Calculated properties

Formula & Case & Theory & Remark & Formation energy relative to 0.75 perovskite BaTiO$_3$ + 0.25 perovskite CaTiO$_3$ [meV per formula unit] \\
\hline
perovskite-phase BaTiO$_3$ with Ca occupying 2 of the Ba sites in 8 formula units & one quasi-random cell, stress-free & r2SCAN+rVV10 & not checked against measurements; the perovskite cell's tilts and polarity may come from its cation order & 107.6 \\